formula, space group, system, method, result, measured
BaMg2LaNi, #123, -, PBEsol+DMFT, maximum PM-phase persistent d-shell moment 0.000 μ_B; maximum instantaneous local moment of a d shell 0.913 μ_B; quasiparticle mass renormalisation 1.022, -
LaIn3, #221, lattice fixed to that of CaIn3, WC, lowest Γ-point phonon frequency excluding acoustic modes (imaginary reported as negative) 78.73 1/cm, -
C2H7ClN4O4Se, #2, -, r²SCAN+D3(BJ), V/N 10.8 A^3/atom, -
Fe5Al6, Immm, -1% biaxial strain in the (010) plane, PET-OMat-S (machine-learned potential), strain-induced change in total energy 1.735 meV atom⁻¹; mean in-plane stress σ_∥ (positive = tensile) -2.182 GPa, -
ordered Hf0.5Zr0.5Se1.75Te0.25, #8, under 3 GPa pressure, rVV10, V/N 24.8 A^3/atom, -
ordered Mg0.5Zn0.5Se, #160, "+2.4% (10-10) biaxial strain, out-of-plane dimension fixed", DFT-PBEsol, m_h* (harmonic average over directions) 0.323 m₀; strain-induced change in total energy 10.56 meV atom⁻¹; mean in-plane stress σ_∥ (positive = tensile) 2.772 GPa, -
SnGe2STe2, #164, under 2 GPa pressure, hybrid DFT (HSE06), calculated bandgap 0.00 eV, -
LiAgAuTaTe4, P222, -, DFT-PBEsol, V/N 31.4 A^3/atom, -
ilmenite magnesium titanate, -, "ε_[0001] = -1.5%, uniaxial", hybrid DFT (HSE06), calculated bandgap 5.35 eV, unstrained MgTiO3 (R-3): band gap = 3.7 eV (298 K)
MgZn3Cd6S2Te8, P1, -, DFT (r2SCAN), E_form -0.66 eV per atom, -
CuIn5S4Se4, #111, -, DFT-PBEsol, B_0 34 GPa, -
Sc3IrCuNiAl3, #189, -, PET-OMat-S (machine-learned potential), E_form -0.67 eV per atom, -